Calculated properties

| Compound | Space group | System | Method | Remark | Result |
|---|---|---|---|---|---|
| Al₄As₃P | P4̄3m, no. 215 | - | PBEsol+D3 | - | hole mass (harmonic mean over directions) 0.257 m_e; energy of mixing from AlAs and AlP in the F-43m structure 5.012 meV/atom |
| TaNbP₂O₁₀ | P4mm, no. 99 | - | WC | doubtful | hole mass (harmonic mean over directions) 1.832 m_e |
| SnPtS₂SeTe | Pm, no. 6 | two-dimensional crystal, 1 ML | PBE+D3(BJ) | doubtful: the gap is so narrow that the bands may be inverted | hole mass (harmonic mean over directions) 0.264 m_e |
| Na₅Li₃F₈ | I4/mmm, no. 139 | - | mBJ | - | hole mass (harmonic mean over directions) 4.292 m_e |
| PbSnI6 | R3 | - | PBE+D3(BJ) | - | hole mass (harmonic mean over directions) 0.939 m_e; shear modulus (Hill average) 5.56 GPa; Young's modulus (Hill average) 14.44 GPa; elastic constant C11 19.93 GPa; elastic constant C12 7.81 GPa |
| Cs₃P₂Br₄Cl₅ | P1, no. 1 | - | DFT-PBEsol | - | hole mass (harmonic mean over directions) 0.981 m_e; energy of mixing from Cs3P2Cl9 and Cs3P2Br9 in the P-3m1 structure 4.562 meV/atom |
| MgSn2GeO4 | Pm | sheet, 2 layers | r²SCAN+rVV10 | - | hole mass (harmonic mean over directions) 1.079 m_e |
| Rb₂LiInCl₆ | R3̄m, no. 166 | - | DFT-PBEsol | - | hole mass (harmonic mean over directions) 1.480 m_e |
| ScAlN₂ | Cm, no. 8 | - | optB86b-vdW | - | hole mass (harmonic mean over directions) 0.483 m_e |
| Pb₅S₃SeTe | R3m, no. 160 | - | DFT (r2SCAN) | doubtful | hole mass (harmonic mean over directions) 0.131 m_e |
| HfWO5 | Pm | - | DFT (r2SCAN) | - | hole mass (harmonic mean over directions) 2.197 m_e |
| Al₇P₃Sb₄ | C2, no. 5 | - | PBE+D3 | - | hole mass (harmonic mean over directions) 0.289 m_e |
| rocksalt calcium selenide | - | - | DFT (r2SCAN) | - | hole mass (harmonic mean over directions) 0.429 m_e; shear modulus (Hill average) 36.12 GPa; Young's modulus (Hill average) 88.03 GPa; elastic constant C11 116.8 GPa; elastic constant C12 19.79 GPa; elastic constant C44 29.61 GPa |
| Pb₂Bi₂Fe₂ZrTiO₁₂ | C2, no. 5 | - | DFT-PBEsol | not the ground state; doubtful | hole mass (harmonic mean over directions) 2.127 m_e |
| MoSSe | P6₃mc, no. 186 | - | LDA (VWN) | - | hole mass (harmonic mean over directions) 0.790 m_e |
| CoAsP | P2₁, no. 4 | - | DFT-PBE | - | hole mass (harmonic mean over directions) 0.631 m_e |